DFT results

Q: What does DD-r2SCAN give for a Br-on-O substitution (Br_O) in alpha-Al2O3 (R-3c) (net magnetization 2 μB (q = +3), 1 μB (q = +2)) (remark: one charge is never the lowest (negative U); the spin is unsure)?
A: The configuration coordinate displacement ΔQ for the +3/+2 transition is 2.20 amu^½ Å and the largest atomic displacement between the +3 and +2 charge states is 0.21 Å.